DFT results

r2SCAN+rVV10 run on Sr(SeCN)2 in C2/c finished: volume = 20 Å³ per atom